Computed values

Formula; Symmetry; Case; Theory; Computed bandgap [eV]; observed
Zr2TiGeO8; Cm; at 10 GPa; B3LYP; 5.24; -
strontium titanium trioxide; Amm2; +1.6% uniaxial strain along [100], other dimensions held; PBE; 1.92; unstrained SrTiO3 (cubic perovskite, Pm-3m): band gap = 3.25 eV
SnPt3S4Se4; P2/m; -; HSE06@PBE; 0.57; -
CoNi2Cu3; Pmmm; -; LDA; 0.00; -
zincblende SiGe; -; -; LDA; 0.45; Si0.5Ge0.5 (alloy, amorphous): optical gap = 1.43 eV (film, hydrogenated a-Si,Ge:H, about 50 at.% Ge, magnetron sputtered, Tauc plot)
TiSiC2; P3m1; -1.5% biaxial strain in the (0001) plane; GW (G0W0@PBEsol); 1.62; -
NaLaZr2O6; Fm-3m; -; LAK; 3.29; -
Sr2SbNbO6; P4/mmm; -; HSE06; 0.00; -